First-principles data

r2SCAN meta-GGA predicts that Li1 Ni1 Pa1 Se3 [No. 11] has an enthalpy of formation of -1.24 eV atom⁻¹.
r2SCAN meta-GGA predicts that Al3 Hf3 Ni1 Si2 [No. 189] has a DOS at the Fermi level (SOC included) of 0.51 per eV per atom and a cohesive energy with SOC of 5.41 eV atom⁻¹.
HSE06 hybrid DFT predicts that Br8 Ce1 Pb2 Rb1 [No. 10] has a computed Eg (direct) of 3.85 eV.
r2SCAN meta-GGA predicts that Nb5Cr4Al [P4/mmm] has a ⟨q_Bader⟩(Nb) of 0.31 e, a ⟨q_Bader⟩(Cr) of -0.33 e and a ⟨q_Bader⟩(Al) of -0.20 e.
r2SCAN+rVV10 predicts that Tl2CaO2 [R-3m] has an average volume of thallium atoms by Bader partitioning of 27.3 Å³, an average volume of calcium atoms by Bader partitioning of 11.4 Å³ and an average volume of oxygen atoms by Bader partitioning of 14.2 Å³.
r2SCAN+rVV10 predicts that Nd(NO3)3·6H2O [P-1] has a ⟨q_Bader⟩(N) of 0.89 e, a ⟨q_Bader⟩(H) of 0.64 e, a ⟨q_Bader⟩(Nd) of 2.35 e and a ⟨q_Bader⟩(O) of -0.85 e.
r2SCAN meta-GGA gives RbAmO2 [P63/mmc] a size of the spin moment per americium atom with spin-orbit interaction included of 5.27 Bohr magnetons and a net spin magnetic moment including spin–orbit interaction of 5.83 μB per formula unit.
r2SCAN meta-GGA gives AgNO3 [R3c] a bulk modulus of 32 GPa. In the lab, AgNO3 (Pbca) shows a bulk modulus of 28.8 GPa.